Calculated properties

compound; system; theory; remark; binding energy (positive if bound) relative to 2 separate atoms of interstitial F 5.4 Å into the amorphous SiO2 (Fermi level at the VBM of Si) [eV]; binding energy (positive if bound) relative to 2 separate atoms of interstitial F 5.4 Å into the amorphous SiO2 (Fermi level at mid-gap of Si) [eV]; binding energy (positive if bound) relative to 2 separate atoms of interstitial F 5.4 Å into the amorphous SiO2 (Fermi level at the CBM of Si) [eV]
O vacancy with added 2 F near the interface of SiO2 on Si(001) (model 2); z = 0.2 Å into amorphous SiO₂, with z = 0 at interface 1; hybrid DFT (HSE06); "one site in one model; not checked against measurements"; 5.23; 4.10; 2.98